| Compound | Space group | Case | Method | Calculated direct band gap [eV] |
|---|---|---|---|---|
| GaAl2P3 | Imm2 | +1% biaxial strain in the (001) plane | DFT (PBEsol) | 1.790 |